| Formula | Symmetry | System | Method | Remark | Result |
|---|---|---|---|---|---|
| Ba<sub>11</sub>Bi<sub>10</sub> | Immm | - | r²SCAN+rVV10 | - | computed band gap 0.0 eV |
| strontium selenate | P2<sub>1</sub>/c | - | HSE | - | computed band gap 6.1 eV |
| Sc<sub>2</sub>SnTe<sub>4</sub> | Pnma | - | r²SCAN+rVV10 | - | shear modulus 23 GPa; Young's modulus 58 GPa |
| La<sub>7</sub>Ta<sub>3</sub>W<sub>4</sub>O<sub>30</sub> | R3 | - | HSE | - | volume 13 Å³/atom |
| NiMnSc<sub>2</sub>O<sub>6</sub>(101) | P2<sub>1</sub>/c | - | r²SCAN+U | - | surface energy 1.8 J/m2 |
| Ba<sub>2</sub>SnAs<sub>2</sub> | P2<sub>1</sub>/c | - | HSE | - | computed band gap 0.8 eV |
| Y6GaS4 | Cmcm | (130) surface | GGA-PBEsol | - | surface energy 0.9 J/m2 |
| YInSe<sub>3</sub> | R3m | - | r²SCAN | - | bulk modulus 28 GPa |
| kesterite-type Li<sub>2</sub>CuPS<sub>4</sub> | - | gap: HSE06 | the Bethe-Salpeter equation (on r²SCAN's bands) | - | binding energy of the lowest singlet exciton by the Bethe-Salpeter equation 0.422 eV; height of the first bright exciton above the lowest singlet 157 meV; separation of the lowest singlet from the first that isn't dark 0.000 meV; total oscillator strength of the first bright exciton 0.59 per nm³; best-polarised oscillator strength of the first bright exciton 1.8 per nm³; height of the lowest singlet exciton above the lowest triplet 137.4 meV |
| Si<sub>16</sub>SeS<sub>31</sub> | C2 | - | B3LYP | - | computed band gap 4.6 eV |
| pentaniobium trisilicide(111) | I4/mcm | - | GGA-PBEsol | - | work function 4.2 eV |
| TaNb<sub>2</sub>B<sub>4</sub>(017) | Immm | - | GGA-PBEsol | - | surface energy 3.3 J/m2 |
| NbV<sub>3</sub>O<sub>10</sub> | P-4m2 | - | r²SCAN+rVV10 | - | density 3.75 g/cm³; energy above competing phases 98 meV/atom; cohesive energy 6.10 eV/atom |
| Mg<sub>2</sub>GeSiN<sub>4</sub> | Pmn2<sub>1</sub> | fluorine interstitial (F<sub>i</sub>) | r²SCAN, against HSE06's band edges | - | defect's acceptor level, above the valence-band top 0.85 eV; defect's deepest level, from the nearer band edge 0.85 eV |
| VPt | P4/mmm | - | r²SCAN | - | energy of formation -0.6 eV/atom |
| BaLaGaO4 | P212121 | (011) surface | band alignment in G0W0 (on r²SCAN's bands) | about 0.7 eV more on a face of like energy | ionisation energy by G0W0 at the most stable face 6.58 eV; electron affinity by G0W0 0.09 eV |